DFT results

## monoclinic Cu2Au5 [C2/c], (001) face, t_film = 7.3 Å
r2SCAN meta-GGA results
mean distance to the nearest neighbour: 2.579 Å
distance between the film's outermost nuclei: 6.195 Å
shortest distance between two atoms: 2.412 Å

## NbWGeSi3 [P4mm], neutral Ge vacancy, 24-atom cell, from the pure elements
DFT-LDA results
remark: doubtful: it includes the strain energy of another functional's geometry
formation energy: 3.1 eV

## triclinic CdZn4Mg3S2Se2Te4 [P1]
HSE06 hybrid DFT results
formation energy: -0.9 eV/atom

## K2SnHfSe4 [P2/m], Ga substituting for Sn, 1 in 4
HSE06 hybrid DFT results
remark: doubtful: it includes the strain energy of another functional's geometry
substitution energy: 0.4 eV

## rhombohedral ZnRh2Ba [R3m]
DFT (PBEsol) results
remark: without LO-TO splitting
highest zone-center phonon frequency: 219 cm-1

## rhombohedral Sn2Ni3Zr2 [R3m], (11-20) face, t_film = 8.7 Å
HISS results
work function: 4.2 eV

## tetragonal AuNi [P4/nmm], (100) face, t_film = 11.3 Å
MACE-MPA-0 (machine-learned potential) results
surface energy: 1.4 J/m2

## monoclinic GaCoMo4Se5S3 [Cm]
DFT (PBEsol) results
net magnetic moment: 0.1 μB/atom